{"compound": "Ge(100)-(2×1):H with one H bonded to each Ge of every dimer", "system": "band of the skeletal bend at N bonded to two C and Hf (mixed with the torsion of CH3 bonded to C; skeletal bend at Hf bonded to Ge and three N; the 3rd highest in wavenumber of 3 such; one mode per cell) at the reacting site after the step Ge-H* + Hf(NEtMe)4 → Ge-Hf(NEtMe)3* + HNEtMe, A_cell = 1.3 nm²", "method": "rev-vdW-DF2", "remark": "the product may have lower forms", "harmonic normal-mode frequency [1/cm]": 305}